Computed values

Crystal & Symmetry & Case & Theory & Remark & Result \\
\hline
the reaction IrF* → Ir* + F* on Ir(211) precovered with 7.3 CO per nm² & - & 1.09 nm² cell & optB88-vdW//rev-vdW-DF2 & the same calculation in rev-vdW-DF2 missed its lab check on clean surfaces' barriers; the layer rearranges into a higher form than its reference, and a lower one may exist; the layer has a lower arrangement that the search missed & intrinsic activation energy of the surface step, from the adsorbed reactant 0.82 eV \\
gas-phase reaction BH2(NEt2) → BH2(NHEt) + C2H4 & - & - & PBE0-D3(BJ) & not checked against measurements & ΔH$_{rxn}$ at 298 K 90.2 kJ mol⁻¹; entropy change of the reaction at 298 K and 1 bar 169 J/(mol K) \\
wurtzite GaN & - & Ga-site Sr, net spin 2 μB at charge +1 and 1 μB at charge 0 & DD-r²SCAN + one-dimensional multiphonon theory with HSE06 coupling & the carrier changes its orbital on the way; from an extrapolated curve; such values missed their lab check badly, and real capture can be far faster & σ$_{p}$(T = 300 K) for direct multiphonon capture of a hole at a defect of charge 0 7.1e-15 cm² \\
adsorbed HfBr$_{4}$ on clean TiN(100) & - & coverage 0.86 per nm², intact & r²SCAN+rVV10 & - & distortion energy of the surface on adsorption 0.81 eV; adsorbate preparation energy 2.63 eV; interaction energy between the deformed adsorbate and the deformed surface -7.19 eV; non-local van der Waals contribution to the adsorption energy -0.82 eV; zero-point vibrational energy difference upon adsorption 0.02 eV; harmonic wavenumber of the highest-frequency adsorbate mode 207 cm^-1 \\
SiBr$_{2}$I$_{2}$(ads) → SiBrI$_{2}$(ads) + Br(ads) on TiSi(210) (Si termination, b < c < a setting) & - & - & rev-vdW-DF2 & this method missed its lab check; an earlier saddle may be higher; it probably has a faster way to split; the saddle is mainly another motion than the bond's breaking & transition-state energy referenced to the vapor-phase reactant -2.09 eV \\
BH$_{3}$* → BH$_{2}$* + H* on Rh(111) & - & - & harmonic transition-state theory on RPBE//rev-vdW-DF2 & - & decadic logarithm of the forward rate coefficient in s⁻¹ at 200 °C 13.0; decadic logarithm of the forward rate coefficient in s⁻¹ at 300 °C 13.1; decadic logarithm of the forward rate coefficient in s⁻¹ at 400 °C 13.1; 300 °C reverse rate constant per site at unit coverages, log10(k/s⁻¹) 10.7; common logarithm of the reaction probability per molecule striking the surface from the gas at 300 °C 0.0 \\
polar orthorhombic HfO$_{2}$ (space group 29) with cation-site In at 6.25% and compensating O vacancies on 1.56% of the O sublattice & - & stress-free, one quasi-random Hf30In2O63 cell, uniform polarization reversal with the polar and spacer layers swapping roles & r²SCAN+rVV10 & this method missed its lab check; another path to the same state is lower; real films switch at far lower fields & intrinsic coercive field from the maximum slope of the switching path, forward 17.3 MV/cm; ideal coercive field from the steepest point of the switching energy profile, backward 17.2 MV/cm \\
orthorhombic BaPtCd$_{2}$ & Cmcm & r2SCAN structure, axes a < c < b & hybrid DFT (HSE06) & - & G/A (ballistic) across (001) 0.401 ×10¹⁵ S/m²; G/A (ballistic) across (100) 0.450 ×10¹⁵ S/m²; G/A (ballistic) across (010) 0.272 ×10¹⁵ S/m²; G/A (ballistic) across (110) 0.437 ×10¹⁵ S/m²; G/A (ballistic) across (101) 0.447 ×10¹⁵ S/m²; G/A (ballistic) across (011) 0.381 ×10¹⁵ S/m² \\
reactant complex of the gas-phase ligand exchange MoCp(CO)2(NO) + AlH3 → MoH(CO)2(NO) + AlH2Cp & - & singlet & PW6B95-D3(BJ)//ωB97X-D3(BJ) & not checked against measurements & relative enthalpy ΔH at 298 K (isolated reactants taken as zero) -58.6 kJ mol⁻¹ \\
aqueous [Ce(NO$_{3}$)(OH)(H$_{2}$O)$_{6}$]⁺ ion & - & distorted tricapped trigonal prismatic, doublet, ligand bound by 2 O; ligand, in any protonation state: nitrate & ωB97M-V/SMD//B3LYP-D4 with no outer waters & - & lowest Wiberg bond order from Ce to the ligand's O 0.17; highest Wiberg bond order from Ce to the ligand's O 0.22; Wiberg index W_Ce–OH 0.83; smallest Ce–O(water) Wiberg bond index (WBI) 0.24; greatest Ce–O$_{w}$ Wiberg index among the water ligands 0.28 \\
tetragonal ordered Ge$_{0.25}$Si$_{0.75}$ & P$\bar{4}$m2 & Ge-site Ta, an ordered alloy, with the pure elements as reservoirs & hybrid DFT (HSE06) & a hybrid suits this metal reservoir poorly; not checked against measurements & formation energy for E$_{F}$ in the middle of the band gap 3.48 eV; stable charge state q at midgap E$_{F}$ 0.00 e; formation energy (charge +1, Fermi level at VBM) 3.26 eV; formation energy (charge 0, Fermi level at VBM) 3.48 eV; formation energy (charge -1, Fermi level at VBM) 4.13 eV \\
neutral Kr atom interacting with a neutral Bi atom in vacuum & - & lowest electronic state found, relative to the separate atoms & scalar-relativistic MP2 & not checked against measurements; lacks spin-orbit coupling, which matters here & V(r = 3 Å) 0.564 eV; V(r = 3.25 Å) 0.252 eV; V(r = 3.5 Å) 0.101 eV; V(r = 3.75 Å) 0.030 eV \\